Computed values

When a (11-20) slab of Sc2SeSi [R-3m] (11.3 Å film) is calculated with HSE12s (remark: doubtful: it includes the strain energy of another functional's geometry), the surface energy γ is 1.37 J/m².
We ran HSE06 hybrid DFT on a (100) slab of AlAs3In2 [C2] (18.9 Å film) and found that its valence band maximum below the vacuum level is 5.43 eV.